crystal, space group, case, theory, remark, result
a free-standing (111) film of 3 cation layers cut from polar orthorhombic (Pca21) ZrO2, -, "polar axis c, with 1 × (F⁻ added on the positive face and O replaced by F on the negative face) per 46 Å² cell", r2SCAN+rVV10, the same calculation in HSE06 missed its lab check; the k-mesh can miss a band edge, bulk-referenced ionization potential of the positively polarized surface 7.59 eV; IE from the bulk valence band edge (P⁻ face) 7.27 eV
Sc atom inserted into amorphous Al2O3, -, "charge +2, mean over cells' lowest sites", r2SCAN, a learned potential made the glass; an electronic state is unsure; charge or spin leaves the guest in some cells, net Bader charge of Sc 1.93 e; total magnetic moment 1 μB
wurtzite GaN, P63mc, "Na on Ga's site, charge -1, spin 1/2, about Cs symmetry, nucleus: N with 4 Ga at 1.94 to 1.96 Å, 2.93 Å from the atom with the most spin, mean of 2 alike", r2SCAN on HSE06 geometries, in a test radical the isotropic part was over 25% off the all-electron value, ¹⁴N Fermi contact hyperfine constant 5.06 MHz; ¹⁴N dipolar HFCC A_dip (A∥ = A_iso + 2A_dip) 2.92 MHz
initially unpassivated copper (100) surface with chlorine adsorbed to an areal density of 1.0 atoms/nm², -, "reaction HCl(g) → Cl(surface) + 1/2 H2(g), 1.01 nm² cell", rev-vdW-DF2//r2SCAN+rVV10, r2SCAN+rVV10 missed its lab check, mean differential reaction energy over the range from zero to this coverage -1.21 eV